DFT results

3R-moly disulfide, substitutional Sc on the Mo site | r2SCAN+rVV10 | net atomic charge of Sc from Bader analysis, defect charge state -1 1.67 e | net atomic charge of Sc from Bader analysis, defect charge state -2 1.65 e | net atomic charge of Sc from Bader analysis, defect charge state -3 1.63 e